Simulation summary

| crystal | case | method | remark | result |
|---|---|---|---|---|
| OH-terminated amorphous Al₂O₃ (7.2 OH nm⁻²) | Mo(CO)6 adsorbed on a full inhibitor layer of aniline (bound by aniline + OH* → C6H6N* + H2O; 4.5 per nm²), 1.11 nm² of surface per supercell | r2SCAN+rVV10 | not checked against measurements; one patch of a glass that a learned potential made; the slab has a lower form | adsorption energy for molecular (undissociated) adsorption, negative if favorable -0.35 eV |
| InGaZnO₄ quenched into the amorphous state at 270 K ps⁻¹ | O atom (bonded to 2 In, 1 Ga and 1 Zn; 3.61 Å from the defect) at interstitial H (charge -1; as a hydroxyl; nearest metals Ga at 2.4 Å, In at 2.5 Å, Zn at 2.6 Å, In at 2.7 Å and Zn at 2.7 Å) | LAK on r2SCAN geometries | such values missed their lab check; a learned potential made the glass; it may ionize in a larger cell; metals trap two of the electrons, and in HSE06 such forms are almost never as stable as charge +1; includes a lasting rearrangement of the glass | C_Q(¹⁷O) -1.32 MHz |
| gaseous GeH3I | name: iodogermane | B2GP-PLYP-D3(BJ)//ωB97X-D3(BJ) | - | ionization energy without geometry relaxation 9.51 eV |
| ionizing collision of an electron with a free TaCl₂Br₃ molecule producing TaClBr₃ + Cl⁺ + 2e | - | B2GP-PLYP-D3(BJ)//ωB97X-D3(BJ) | not checked against measurements | minimum energy thermochemically required for the reaction at 0 K 16.56 eV |